Calculated properties

We ran DFT-r2SCAN on a neutral C interstitial in MnPd3 in P63/mmc (24-atom cell) and found that its maximum atomic displacement in the host lattice is 0.086 Å.